Simulation summary

Formula; Symmetry; Case; lab value; Functional; Remark; Result
Pt2In3; P-3m1; -; -; DFT-PBE; -; N(E) within ~0.2 eV of EF 0.228 states/eV per atom
Si3V; I4/mmm, tetragonal; -; -; DFT-r2SCAN; -; N(E) within ~0.2 eV of EF 0.686 states/eV per atom
AsMo; I4_1md, tetragonal; -; -; DFT (LDA); -; "N(E) within ~0.2 eV of EF 0.701 states/eV per atom; mean Fermi speed 3.424 10⁵ m/s"
CuMgO2; P-4m2, tetragonal; -; -; DFT-PBEsol; doubtful; "N(E) within ~0.2 eV of EF 0.208 states/eV per atom; degree of spin polarisation around EF 41.65 %"
AuPt; P4/mmm, tetragonal; -; -; DFT-PBE; -; "N(E) within ~0.2 eV of EF 0.790 states/eV per atom; mean Fermi speed 5.205 10⁵ m/s; direction-averaged Drude plasma frequency 7.012 eV; ab-plane unscreened plasma frequency 7.224 eV; Drude plasma frequency for light polarized along c 6.568 eV; directionally averaged resistivity–mean free path product 7.380 10⁻¹⁶ Ω m²"
gamma-TiCu; P4/nmm; -; TiCu (amorphous): Young's modulus 96.7 GPa (293 K); DFT-PBEsol; -; "N(E) within ~0.2 eV of EF 0.598 states/eV per atom; mean Fermi speed 3.828 10⁵ m/s; GH 68.31 GPa; Hill-averaged Young's modulus 177.2 GPa; C11 197.2 GPa; C12 118.3 GPa"
ZrTa2C3; P-3m1; -; -; DFT-r2SCAN; -; N(E) within ~0.2 eV of EF 0.275 states/eV per atom
NiSc; Pm-3m, cubic; P = 4 GPa; -; DFT-PBEsol; -; "N(E) within ~0.2 eV of EF 0.625 states/eV per atom; mean Fermi speed 6.280 10⁵ m/s; GH 54.01 GPa; Hill-averaged Young's modulus 143.0 GPa; C11 201.1 GPa; C12 101.9 GPa"
Al2V; P6/mmm, hexagonal; -; -; DFT-PBE; -; "N(E) within ~0.2 eV of EF 0.968 states/eV per atom; mean Fermi speed 2.307 10⁵ m/s"
Nb3W; P4/mmm, tetragonal; -; -; DFT-PBEsol; -; "N(E) within ~0.2 eV of EF 1.015 states/eV per atom; mean Fermi speed 5.703 10⁵ m/s; GH 44.64 GPa; Hill-averaged Young's modulus 125.1 GPa; C11 311.1 GPa; C12 167.5 GPa"
hexagonal B2Re; -; +1% [0001] uniaxial strain, lateral dimensions fixed; -; DFT-r2SCAN; -; "N(E) within ~0.2 eV of EF 0.205 states/eV per atom; total energy per atom referenced to zero strain 3.000 meV/atom; stress along the uniaxial loading direction (positive for tension) 10.53 GPa"
rock salt CdSe; -; -; -; DFT-PBEsol; -; "N(E) within ~0.2 eV of EF 0.328 states/eV per atom; mean Fermi speed 4.079 10⁵ m/s; total energy per atom referenced to the wurtzite (B4) structure 92.68 meV/atom"
B2 FeTi; -; same cell size and shape as TiRu; -; WC; doubtful; N(E) within ~0.2 eV of EF 0.324 states/eV per atom
CdSeSnTe; P3m1, trigonal; -; -; DFT-PBEsol; -; N(E) within ~0.2 eV of EF 0.063 states/eV per atom
B2 AuY; Pm-3m, cubic; -; -; PW91; -; "N(E) within ~0.2 eV of EF 0.603 states/eV per atom; mean Fermi speed 6.118 10⁵ m/s; direction-averaged Drude plasma frequency 5.364 eV; directionally averaged resistivity–mean free path product 11.95 10⁻¹⁶ Ω m²"
NbSiTa; P3m1, trigonal; -; -; DFT-r2SCAN; -; "N(E) within ~0.2 eV of EF 0.435 states/eV per atom; mean Fermi speed 5.333 10⁵ m/s"
CSiW2; P-6m2, hexagonal; -; -; DFT-r2SCAN; -; "N(E) within ~0.2 eV of EF 0.290 states/eV per atom; mean Fermi speed 5.105 10⁵ m/s; GH 174.6 GPa; Hill-averaged Young's modulus 438.4 GPa; C11 451.4 GPa; C12 191.1 GPa"
NbTa2; P-3m1, trigonal; same cell size and shape as NbMo2; -; DFT-PBEsol; -; "N(E) within ~0.2 eV of EF 1.182 states/eV per atom; mean Fermi speed 4.317 10⁵ m/s; direction-averaged Drude plasma frequency 8.255 eV; ab-plane unscreened plasma frequency 8.290 eV; Drude plasma frequency for light polarized along c 8.185 eV; directionally averaged resistivity–mean free path product 4.726 10⁻¹⁶ Ω m²"
NY; Fm-3m, cubic; same cell size and shape as ScN; -; WC; doubtful; N(E) within ~0.2 eV of EF 0.048 states/eV per atom
Hf2N4NbTi; I-4m2, tetragonal; -; -; vdW-DF2; -; N(E) within ~0.2 eV of EF 0.439 states/eV per atom
CPTaV; P-6m2, hexagonal; -; -; DFT-PBEsol; -; "N(E) within ~0.2 eV of EF 0.634 states/eV per atom; mean Fermi speed 3.592 10⁵ m/s"
NbW3; Pm-3m, cubic; -; -; WC; -; "N(E) within ~0.2 eV of EF 1.448 states/eV per atom; mean Fermi speed 3.462 10⁵ m/s"
AlGa2Zr; Fm-3m, cubic; same cell size and shape as ZrCu2Al; -; DFT-PBEsol; -; "N(E) within ~0.2 eV of EF 0.857 states/eV per atom; mean Fermi speed 4.680 10⁵ m/s; C11 84.54 GPa; C12 236.3 GPa; C44 -61.69 GPa; direction-averaged Drude plasma frequency 6.658 eV"
Al5RhW2; P4/mmm, tetragonal; -; -; revPBE+SOC; -; N(E) within ~0.2 eV of EF 0.659 states/eV per atom